DFT results

r2SCAN-D4//ωB97X-D3(BJ) run on dissociative attachment process e + TaCl₄(O₂CH) → Cl + TaCl₃(O₂CH)⁻ in the gas phase (remark: not checked against measurements; a ground state's spin is unsure) finished: 0 K thermochemical threshold energy = 2.40 eV
LAK on r2SCAN geometries run on a-InGaZnO₄ (low density, 4.75 g/cc), Zn atom (with a share of the trapped electrons; neighbours O at 1.85 and 2.05 Å; nearest metal In at 2.53 Å; 2.18 Å from the defect) at an O vacancy (charge 0; the missing O was bonded to 1 In and 2 Zn; nearest metals In at 2.0 Å, Zn at 2.2 Å, Zn at 2.6 Å, Ga at 3.1 Å and Ga at 3.3 Å) (remark: such values missed their lab check; a learned potential made the glass; includes a lasting rearrangement of the glass; the sign means little, as η is near 1) finished: zinc-67 quadrupolar coupling C_Q = 46.4 MHz, electric-field-gradient (EFG) asymmetry η = 0.85
PBE0-D3(BJ)/SMD//B3LYP-D4 run on the aqueous cleavage of the In-As bond of In(OH)2(H2O)-AsH2 (a cluster model of InAs) by water (helped by NH3), 3 further explicit waters, etchant at 1 mol/L, an alternative to the lowest path found, hydrolysis (remark: this method missed its lab check; the metal has fewer neighbors than in many solids, so may react far more easily than its film; the metal may hold too few waters; ωB97M-V's barriers on metals are below measured ones) finished: activation free energy at 25 °C (largest rise from the reactants or any earlier minimum) = 111.1 kJ/mol
ωB97M-V//ωB97X-D3(BJ) run on the gas-phase dissociation Pt(CO)4⁺ → Pt(CO)3 + CO⁺ (remark: not checked against measurements) finished: dissociation energy D_0 = 6.55 eV
r2SCAN+rVV10 run on hydroxylated β-Ga2O3(010), with 5.8 terminal OH and 5.8 bridging OH per nm², reaction O-H* + TiCl4 → O-TiCl3* + HCl (first ligand exchange), 1.37 nm² cell finished: change in the pre-reaction adsorption energy on including ZPE = 0.02 eV
HSE06 on r2SCAN+rVV10 geometries run on AbA BcB-stacked WSe₂ bilayer at 0° twist, site letters run upward through the stack, cations lowercase and anions uppercase (remark: not checked against measurements) finished: energy separation of the two uppermost valence bands at the K point = 51 meV, average electrostatic potential at the top-layer atoms relative to the bottom-layer atoms = -43.7 mV
HSE06 on r2SCAN geometries run on amorphous In-Ga-Zn oxide (In:Ga:Zn = 4:1:1), O atom (bonded to 2 In and 1 Ga; 1.87 Å from the defect) at interstitial H (charge +1; as a hydroxyl; nearest metals In at 2.3 Å, In at 2.6 Å, Zn at 2.6 Å, In at 2.6 Å and In at 2.8 Å) (remark: such values missed their lab check; a learned potential made the glass) finished: C_Q(¹⁷O) = 4.65 MHz
transition-state theory on ωB97M-V//r2SCAN+rVV10 run on amorphous Al₂O₃ with 7.2×10¹⁴ OH/cm², reaction [C6H6N]* + GaMe3 → Me* + [C6H6N]GaMe2 (GaMe3 = trimethylgallium) at a full inhibitor layer of aniline (bound by aniline + OH* → C6H6N* + H2O; 4.5 per nm²), less one molecule per cell,, 1.11 nm² supercell, gas pressure 10 Pa (remark: not checked against measurements; an unconfirmed saddle; one patch of a glass that a learned potential made; the slab has a lower form; with estimated vibrations) finished: log10 of the net rate per site in s⁻¹ at 150 °C, ignoring competing reactions = -7.0, log10 of the net rate per site in s⁻¹ at 250 °C, ignoring competing reactions = -6.3, log10 of the net rate per site in s⁻¹ at 350 °C, ignoring competing reactions = -5.8